{"formula": "Ba2Au4SiGeS4Se4", "sg": "P2", "xc": "DFT (PBEsol)", "median energy of the optical transitions [eV]": 4.485, "energy of mixing from BaAu2GeS2Se2 and BaAu2SiS2Se2 in the P21212 structure [meV/atom]": 0.464, "hole mass (harmonic mean over directions) [m_e]": 0.367}